## diamond cubic silicon, H_{i}–Au_{Si} pair, charge +1, C1 symmetry, atom: the defect's H, with 1 Si and 1 Au as neighbours
r2SCAN results
H − D isotopic difference in harmonic zero-point vibrational energy (ZPVE): 55 meV